{"compound": "Mn2CaAs2", "space_group": "#164", "system": "(0001) in-plane biaxial strain of +3%, no out-of-plane cell relaxation", "method": "DFT-PBEsol", "remark": "not the ground state", "softest optical mode frequency at q = 0 (negative if unstable) [cm⁻¹]": 90.20}
{"compound": "B1 TiC", "system": "+1.5% [001] uniaxial strain, lateral dimensions fixed", "method": "DFT (LDA)", "calculated bandgap energy [eV]": 0.00}
{"compound": "Sr2LiNSe", "space_group": "#123", "method": "DFT-r2SCAN", "E_form [eV/atom]": -1.31}
{"compound": "K4Se3S", "space_group": "#156", "method": "DFT-HSE06", "remark": "without LO-TO splitting", "top zone-centre optical mode [cm⁻¹]": 373}
{"compound": "SnYCd2N", "space_group": "#123", "method": "DFT-HSE06", "DOS near E_F (about ±0.2 eV) [states/eV per atom]": 0.179}
{"compound": "BaIn2O4", "space_group": "I41/amd", "method": "DFT-PBEsol", "CBM effective mass [mₑ]": 0.30}
{"compound": "CuNa2RbO2", "space_group": "#139", "system": "lattice fixed to that of CsNa2CuO2", "method": "DFT-PBEsol", "remark": "without LO-TO splitting", "top zone-centre optical mode [cm⁻¹]": 606}
{"compound": "TiMoPtNi", "space_group": "Pmmm", "method": "SCAN", "V/N [Å^3/atom]": 13.8}